Computed values

[harmonic transition-state theory on r2SCAN+rVV10//rev-vdW-DF2] C2H5(a) → CH3CH(a) + H(a) on the Rh(100) facet (remark: the same calculation in rev-vdW-DF2 missed its lab check on barriers): log10 of the forward rate constant in s⁻¹ (200 °C) = 11.2, log10 of the forward rate constant in s⁻¹ (300 °C) = 11.5, log10 of the forward rate constant in s⁻¹ (400 °C) = 11.8, log10 of the backward rate constant in s⁻¹ (300 °C, per site at unit coverages) = 6.6